Calculated properties

Formula & Symmetry & Functional & Remark & Result \\
\hline
ZrRu2 & Fd-3m & r2SCAN & - & ΔHf -0.36 eV/atom \\
As2La2O2TiZn & P-4m2 & r2SCAN & - & La 5d electron count per atom (filled states) 1.4; occupied La 5d band center relative to the Fermi level -4.76 eV; La 4f electron count per atom (filled states) 0.2; occupied La 4f band center relative to the Fermi level -4.03 eV; Ti 3d electron count per atom (filled states) 3.0; occupied Ti 3d band center relative to the Fermi level -2.08 eV \\
monoclinic Br4Ti & - & r²SCAN+rVV10 shifted to the HSE06 gap & - & direct optical absorption onset E_onset at 1 μm⁻¹ 3.81 eV; calculated offset of the absorption onset above the band gap 0.05 eV; direct optical absorption onset E_onset at 10 μm⁻¹ 3.87 eV; α at 589 nm (direct transitions only) 0.00 per μm; ideal solar conversion efficiency of a 0.5 micron thick PV cell without phonon-assisted absorption 0.2 % \\
Au2CaGe2 & I4/mmm & r2SCAN & - & Bader volume averaged over Ca sites 14.6 Å^3; Bader volume averaged over Au sites 24.2 Å^3; Bader volume averaged over Ge sites 19.6 Å^3 \\
Sc4Sr & I4/mmm & r2SCAN & - & Fermi-level DOS projected onto Sc 3d orbitals (per eV per Sc atom) 0.41; Fermi-level DOS projected onto Sr 4d orbitals (per eV per Sr atom) 0.27 \\
layered perovskite O7Pr2Ti2 & - & r2SCAN & - & ⟨q_Bader⟩(Pr) 2.26 e; ⟨q_Bader⟩(Ti) 2.31 e; ⟨q_Bader⟩(O) -1.30 e \\
PtSnSr2 & P2_1/m & r2SCAN & - & resistivity–mean free path product along the worst axis 208 ×10⁻¹⁶ Ω m² \\
Sr2AgF6 & P-1 & HSE06 & - & largest unsigned sphere-projected magnetic moment among silver sites 0.63 Bohr magnetons \\
Zr5Mn4In & P4/mmm & r2SCAN & - & σ_abs/V for a small spherical nanoparticle in water at λ = 400–700 nm 17 μm²/μm³; σ_abs/V for a small spherical nanoparticle in water at λ = 700–1350 nm 5.3 μm²/μm³ \\
C3Ga3Nb4W2 & C2/c & r2SCAN & - & Nb 4d electron count per atom (filled states) 4.1; occupied Nb 4d band center relative to the Fermi level -3.49 eV; W 5d electron count per atom (filled states) 4.9; occupied W 5d band center relative to the Fermi level -3.77 eV; Ga 4s electron count per atom (filled states) 1.1; occupied Ga 4s band center relative to the Fermi level -6.89 eV \\
CsCdNpS3 & Cmcm & r²SCAN+rVV10 & - & energy above the ground-state hull 14 meV/atom; energy of cohesion 4.25 eV/atom; volumetric mass density 5.45 g/cm3; spin-orbit-corrected formation energy per atom -1.508 eV/atom \\
Al3AuNi2Zr3 & P-62m & r2SCAN & - & ħω_p (intraband, unscreened) 2.68 eV; smallest principal value of unscreened ħω_p 2.10 eV; lowest plasmon energy ħω_pl 15.67 eV; fraction of incident sunlight absorbed by an opaque specimen 42 %; visible light transmittance of a 10 nm film 18 %; width of the hyperbolic frequency range 0.00 eV \\
Ba3Lu2O9Tc & P-3m1 & r2SCAN & - & electronic DOS at the Fermi energy 0.14 per eV per atom \\
BiU & Pm-3m & r²SCAN+rVV10 & - & real part of the relative permittivity at 633 nm 11; imaginary part of the dielectric function at 633 nm 21 \\
LaPd7 & Fm-3m & r2SCAN & - & elastic shear modulus 38.9 GPa; Young's modulus 107 GPa; Poisson's ratio 0.38; volumetric mass density 11.1 g/cm3; bulk modulus 146 GPa; universal anisotropic index 2.1 \\
ordered Ba3GaI1.5Br0.5 & C2/m & r²SCAN+rVV10 & - & magnetization M 0.01 μB per atom \\
ordered La3SbTe1.5S0.5 & C2/m & r²SCAN+rVV10 & - & Sb 5p electron count per atom (filled states) 3.7; occupied Sb 5p band center relative to the Fermi level -2.47 eV; Te 5s electron count per atom (filled states) 1.6; occupied Te 5s band center relative to the Fermi level -12.03 eV; Te 5p electron count per atom (filled states) 4.4; occupied Te 5p band center relative to the Fermi level -3.76 eV \\
Ag2HgS3SnTe & Cm & r²SCAN+rVV10 & - & effective mass of electrons 0.08 mₑ \\
C11H17N3O3 & Pc & r²SCAN+rVV10 & - & elastic modulus c46 -3.8 GPa \\
CaRhSr2 & Cmcm & r²SCAN+rVV10 & metallic, and in good metals electrons carry most of the heat & bulk/shear modulus ratio 1.81; longitudinal acoustic velocity 3.21 km s⁻¹; shear wave velocity 1.81 km s⁻¹; Debye velocity 2.01 km s⁻¹; Debye temp. 184 K; minimum lattice thermal conductivity κ_min 0.36 W m⁻¹ K⁻¹ \\
F5KORb2Zr & I4mm & r2SCAN & - & electron effective mass mn* (density of states) 0.54 mₑ; conduction-band effective DOS at room temperature 1e+19 cm^-3; spacing of the two lowest CBs 0.33 eV; hole effective mass 4.0 mₑ; valence-band density-of-states effective mass 19 mₑ; NV (300 K) 2.1e+21 cm^-3 \\
AgF4Pd & C2/m & r2SCAN & - & magnetization M 0.00 μB per atom \\
FeRuScTa & F-43m & r2SCAN & - & real part of the relative permittivity at 633 nm 13; imaginary part of the dielectric function at 633 nm 23 \\
AlNi6V3 & P2_1/m & r2SCAN & - & V 3d electron count per atom (filled states) 4.0; occupied V 3d band center relative to the Fermi level -2.14 eV; Ni 3d electron count per atom (filled states) 8.8; occupied Ni 3d band center relative to the Fermi level -2.35 eV; Al 3p electron count per atom (filled states) 2.6; occupied Al 3p band center relative to the Fermi level -4.33 eV \\